A surface O atom (bonded to 2 Si; 2.3 Å below the surface's top heavy atom; one of 7 alike) of hydroxylated α-quartz SiO<sub>2</sub>(0001) (9.7 geminal OH/nm²) was studied in r2SCAN+rVV10, where its O-Si bond length (min) equals 1.61 Å and its length of the longest oxygen–silicon bond equals 1.62 Å.